Calculated properties

[r2SCAN+rVV10] trimethylsilylated α-cristobalite SiO2(101) with 2.4 OSiMe3 and 2.4 OH per nm², etch step (*O)Si(CH3)3 + HF(g) + HF(g) → *OH + HF(g) + SiF(CH3)3(g) (HF breaking the last Si-O back bond, with a second HF as the proton's relay), 1.63 nm^2 surface supercell: lower bound on the magnitude of the transition-state imaginary frequency = 189 1/cm